DFT results

Within r2SCAN, trigonal MnBaP₂Se₈ (P3̄) is found to have a maximum local spin moment of 3.449 μ_B.

The (110) surface plane of cubic FeRbCs₂F₆ (Fm3̄m) (t_film = 6.5 Å) was studied in PBEsol+SOC, where its maximum local spin moment equals 4.134 μ_B and its maximum absolute local orbital moment equals 0.014 μ_B.

A 2D sheet of monoclinic Ni₂MnS₆ (C2/m) (2 monolayers) was studied in HISS, where its maximum local spin moment equals 3.459 μ_B.

The (001) surface plane of cubic InCo₄O₈ (F4̄3m) (t_film = 4.1 Å) was studied in r2SCAN, where its maximum local spin moment equals 0.177 μ_B.

tetragonal VGeO₄ (I4̄) was studied in r2SCAN+D3(BJ), where its maximum local spin moment equals 0.798 μ_B.

Within PBEsol, the (110) surface plane of triclinic HgMnK₂Cl₆ (P1̄) (t_film = 7.2 Å) (remark: not the ground state) is found to have a maximum local spin moment of 4.211 μ_B.

Within WC, orthorhombic AlFeLi₂O₄ (Pmn2₁) is found to have a maximum local spin moment of 3.560 μ_B.

orthorhombic Ni₃CuPd₄Mn (Fmm2) was studied in PBEsol, where its maximum local spin moment equals 3.413 μ_B and its energy of mixing ΔE_mix (reference states: MnPd₄Cu₄ and MnPd₄Ni₄, both in space group I4/mmm) equals 10.59 meV atom⁻¹.